crystal; system; method; remark; number of contacts from film Zr to electrode N, normalized by interface area [per nm²]; min. contact length (film Zr to electrode N) [Å]; average contact length d_avg from zirconium in the film to nitrogen in the electrode [Å]; number of contacts from film O to electrode Hf, normalized by interface area [per nm²]; min. contact length (film O to electrode Hf) [Å]; average contact length d_avg from oxygen in the film to hafnium in the electrode [Å]
short-circuited HfN(110)/Hf₀.₅Zr₀.₅O₂(001)/HfN(110) capacitor with a ferroelectric Pca2_1 film; 8 cation planes thick, ordered alloy, rock-salt HfN strained to fit the film, abrupt single-domain model, polarization counted from cubic fluorite, at the interface that the polarization points away from; r²SCAN+rVV10; "not checked against measurements; the electrode is strained by up to 5.1%; the film reconstructed here"; 2.5; 2.08; 2.13; 15.1; 2.11; 2.18